Calculated properties

Task: estimate the rev-vdW-DF2 result for the reaction Ta(NH)Cl2* → TaCl2* + NH* on N-terminated ε-TaN(10-11) (remark: this method missed its lab check; the saddle has no imaginary mode on a rigid slab; the barrier may be far too high, as the path may not begin at the reactant's lowest pose).
Answer: activation energy from the adsorbed reactant 0.93 eV

Q: What does RPBE//rev-vdW-DF2 give for the surface reaction TiCl4_ads → TiCl3_ads + Cl_ads on C54-type TiSi2(131) terminated by both Si and Ti atoms (axis convention a < b < c) (remark: the saddle has no imaginary mode on a rigid slab; it probably has a faster way to split; the top lies below the separated reactants or products)?
A: The activation energy from the adsorbed reactant is -0.05 eV and the apparent activation energy relative to the gas-phase reactant is -1.59 eV.

Q: What does RPBE//rev-vdW-DF2 give for the surface reaction CHOH_ads → HCO_ads + H_ads on single-crystal Ir(111)?
A: The activation energy from the adsorbed reactant is 0.45 eV.

Q: What does optB88-vdW//rev-vdW-DF2 give for CH3CH(CH2)CH3(ads) → CH3CH(CH)CH3(ads) + H(ads) on Al-terminated γ-TiAl(110) (remark: the same calculation in rev-vdW-DF2 missed its lab check)?
A: The activation energy from the adsorbed reactant is 0.92 eV.

Task: estimate the r2SCAN+rVV10//rev-vdW-DF2 result for the surface reaction CoH(PF3)_ads → Co(PF3)_ads + H_ads on single-crystal Co(0001) (remark: the same calculation in rev-vdW-DF2 missed its lab check; a ligand is bound by another atom than usual).
Answer: activation energy from the adsorbed reactant 0.06 eV

Task: estimate the RPBE//rev-vdW-DF2 result for the reaction Mo(CH3NCH2)(N(CH3)2)* → Mo(N(CH3)2)* + CH3NCH2* on Mo(111).
Answer: activation energy from the adsorbed reactant 0.48 eV

Q: What does rev-vdW-DF2 give for the elementary step CH3I* → CH3* + I* on the Si-terminated (011) surface of MnP-type RhSi (axes b < a < c) (remark: this method missed its lab check)?
A: The activation energy from the adsorbed reactant is 0.56 eV and the apparent activation energy relative to the gas-phase reactant is -0.12 eV.

Q: What does RPBE//rev-vdW-DF2 give for the reaction cyclo[C(CC)CHCHCHCHCH]* → cyclo[C(CC)CCHCHCHCH]* + H* on Ru(10-15)?
A: The activation energy from the adsorbed reactant is 0.82 eV.

Task: estimate the RPBE//rev-vdW-DF2 result for the reaction AlH(Me-amd)* → Al(Me-amd)* + H* on Al/Sc-terminated Al3Sc(111) (Me-amd: N,N'-dimethylacetamidinate).
Answer: activation energy from the adsorbed reactant 0.51 eV

Q: What does rev-vdW-DF2 give for *C2H4 → *CH2CH + *H on theta-CuAl2(001) (Al-terminated) (remark: this method missed its lab check)?
A: The activation energy from the adsorbed reactant is 1.39 eV and the apparent activation energy relative to the gas-phase reactant is 0.20 eV.

Q: What does RPBE//rev-vdW-DF2 give for the reaction TaCp(CO)4* → TaCp(CO)3* + CO* on Al-terminated Al3Ta(110) (remark: the reactant is unbound in this method, so this means little)?
A: The activation energy from the adsorbed reactant is 0.24 eV.

Task: estimate the rev-vdW-DF2 result for the reaction CNH* → CN* + H* on Al/Ni-terminated NiAl(110) precovered with 6.4 CN per nm² (0.94 nm² cell) (remark: this method missed its lab check on clean surfaces' barriers; the layer rearranges into a higher form than its reference, and a lower one may exist).
Answer: activation energy from the adsorbed reactant 1.55 eV, activation barrier for the back reaction starting from separately adsorbed products 1.23 eV and ΔEa,app (covered − clean), with gas-phase reference states 1.27 eV

Task: estimate the rev-vdW-DF2 result for CH3C(ads) → CH2C(ads) + H(ads) on Si-terminated Mo3Si(110) (remark: this method missed its lab check).
Answer: activation energy from the adsorbed reactant 0.55 eV

Task: estimate the r2SCAN+rVV10//rev-vdW-DF2 result for *CH3Cl → *CH3 + *Cl on t-MoSi2(112) (tetragonal phase, Si-terminated) (remark: the same calculation in rev-vdW-DF2 missed its lab check).
Answer: activation energy from the adsorbed reactant 0.73 eV and apparent activation energy relative to the gas-phase reactant 0.33 eV

Task: estimate the RPBE//rev-vdW-DF2 result for the surface dissociation step CH3CH* + * → CH2CH* + H* on N/Ti-terminated TiN(100).
Answer: activation energy from the adsorbed reactant 1.16 eV

Q: What does optB88-vdW//rev-vdW-DF2 give for the surface reaction AlHCl_ads → AlH_ads + Cl_ads on single-crystal Ni(111) (remark: the same calculation in rev-vdW-DF2 missed its lab check)?
A: The activation energy from the adsorbed reactant is 0.11 eV.